DFT results

Within HSE06, Bi₂Ti₃ScP₂ (space group P6̄m2) (P3m1 chemical order, 28% hetero-pairs) (remark: doubtful: it includes the strain energy of another functional's geometry) is found to have an energy relative to the P3m1 ordering with 24% unlike pairs of -0.619 meV/atom.